First-principles data

| compound | system | method | remark | result |
|---|---|---|---|---|
| GeSe with an amorphous structure | one H2O molecule, at one supercell's bottleneck, with a closest H–Se contact of 2.00 Å and its centre 2.07 Å from the nearest atom of the empty host | transition-state theory on r2SCAN+rVV10 | not checked against measurements; a learned potential made the glass; bonds of the glass change; may hold only below about 10^4 Pa; what the saddle joins is unconfirmed; the barrier is only a lower bound for its path; a lower path may be missing; uncertain by an order of magnitude or more; a real film may be far more permeable | log10 of the permeability in mol/(m s Pa) (that cell's, dilute gas, 25 °C) -31.8 |
| HfAl₂O₅ with an amorphous structure | one Ar atom, at one cell's bottleneck, in a ring of 4 Al, 1 Hf and 5 O atoms, centred 0.97 Å from the nearest atom of the undisturbed glass, closest contact Ar to Al 2.41 Å | transition-state theory on r2SCAN+rVV10 | not checked against measurements; a learned potential made the glass; bonds of the glass change; a lower path may be missing; uncertain by an order of magnitude or more; a real film may be far more permeable | log10 of the permeability in mol/(m s Pa) (that cell's, dilute gas, 25 °C) -103.6; log10 of the permeability in mol/(m s Pa) (that cell's, dilute gas, 200 °C) -70.6; log10 of the permeability in mol/(m s Pa) (that cell's, dilute gas, 400 °C) -53.9 |
| amorphous Y2Si2O7 | one Kr atom, at one cell's bottleneck, in a ring of 4 Y, 2 Si and 6 O atoms, centred 1.39 Å from the nearest atom of the undisturbed glass, closest contact Kr to O 2.71 Å | transition-state theory on r2SCAN+rVV10 | not checked against measurements; a learned potential made the glass; bonds of the glass change; a lower path may be missing; uncertain by an order of magnitude or more; a real film may be far more permeable | log10 of the permeability in mol/(m s Pa) (that cell's, dilute gas, 25 °C) -95.5; log10 of the permeability in mol/(m s Pa) (that cell's, dilute gas, 200 °C) -65.6; log10 of the permeability in mol/(m s Pa) (that cell's, dilute gas, 400 °C) -50.4; log10 of the permeability in mol/(m s Pa) (that cell's, dilute gas, 900 °C) -35.0 |
| glassy SiO₂ of low density | one NO molecule, at one supercell's bottleneck, with a closest N–O contact of 3.22 Å and its centre 3.23 Å from the nearest atom of the empty host | transition-state theory on r2SCAN+rVV10 | not checked against measurements; the glass is a bond-switching model; the search can miss sites where the gas takes an electron or reacts; the top is approximate, as no saddle converged; uncertain by an order of magnitude or more; a real film may be far more permeable | log10 of the permeability in mol/(m s Pa) (that cell's, dilute gas, 25 °C) -10.5; log10 of the permeability in mol/(m s Pa) (that cell's, dilute gas, 200 °C) -11.4; log10 of the permeability in mol/(m s Pa) (that cell's, dilute gas, 400 °C) -11.8; log10 of the permeability in mol/(m s Pa) (that cell's, dilute gas, 900 °C) -12.1 |
| Si₃₆O₇₅H₆ model of amorphous SiO₂ with a 1:6 OH-to-Si ratio | one Cl2 molecule | transition-state theory on PBE0-D3(BJ) on r2SCAN+rVV10 geometries | not checked against measurements; the glass is a bond-switching model; uncertain by an order of magnitude or more; a real film may be far more permeable; in some cells a lower path may be missing, or counted from a lower form of the glass | log10 of the permeability in mol/(m s Pa) (dilute gas, 200 °C, median over 5 cells) -30.6; log10 of the permeability in mol/(m s Pa) (dilute gas, 400 °C, median over 5 cells) -26.0 |
| Ta₃N₅ with an amorphous structure | one Ar atom | transition-state theory on r2SCAN on r2SCAN+rVV10 geometries | not checked against measurements; a learned potential made the glass; uncertain by an order of magnitude or more; a real film may be far more permeable; in some cells a lower path may be missing, or what the saddle joins is unconfirmed, or the barrier is only a lower bound for its path | log10 of the permeability in mol/(m s Pa) (dilute gas, 25 °C, median over 5 cells) -117.2; log10 of the permeability in mol/(m s Pa) (dilute gas, 200 °C, median over 5 cells) -79.2; log10 of the permeability in mol/(m s Pa) (dilute gas, 400 °C, median over 5 cells) -60.0 |
| amorphous Zr2Al2O7 | one Ne atom, at one cell's bottleneck, in a ring of 4 Al, 1 Zr and 5 O atoms, centred 1.46 Å from the nearest atom of the undisturbed glass, closest contact Ne to O 2.18 Å | transition-state theory on r2SCAN+rVV10 | not checked against measurements; a learned potential made the glass; bonds of the glass change; uncertain by an order of magnitude or more; a real film may be far more permeable | log10 of the permeability in mol/(m s Pa) (that cell's, dilute gas, 25 °C) -61.2; log10 of the permeability in mol/(m s Pa) (that cell's, dilute gas, 200 °C) -43.8; log10 of the permeability in mol/(m s Pa) (that cell's, dilute gas, 400 °C) -35.0 |
| As₂Se₃ with an amorphous structure | one CH4 molecule | transition-state theory on r2SCAN on r2SCAN+rVV10 geometries | not checked against measurements; a learned potential made the glass; uncertain by an order of magnitude or more; a real film may be far more permeable; in some cells one of the path's saddles is unconfirmed, so the barrier may be too low, or a lower path may be missing | log10 of the permeability in mol/(m s Pa) (dilute gas, 25 °C, median over 5 cells) -39.2; log10 of the permeability in mol/(m s Pa) (dilute gas, 200 °C, median over 5 cells) -30.1; log10 of the permeability in mol/(m s Pa) (dilute gas, 400 °C, median over 5 cells) -25.4 |
| amorphous Si₄₄O₆₆ (SiOₓ, x = 1.5) | one He atom, at one cell's bottleneck, in a ring of 7 Si and 5 O atoms, centred 2.28 Å from the nearest atom of the undisturbed glass, closest contact He to O 2.38 Å | transition-state theory on r2SCAN+rVV10 | not checked against measurements; the glass is a bond-switching model; uncertain by an order of magnitude or more; a real film may be far more permeable | log10 of the permeability in mol/(m s Pa) (that cell's, dilute gas, 25 °C) -16.4; log10 of the permeability in mol/(m s Pa) (that cell's, dilute gas, 200 °C) -15.2; log10 of the permeability in mol/(m s Pa) (that cell's, dilute gas, 400 °C) -14.5; log10 of the permeability in mol/(m s Pa) (that cell's, dilute gas, 900 °C) -13.9 |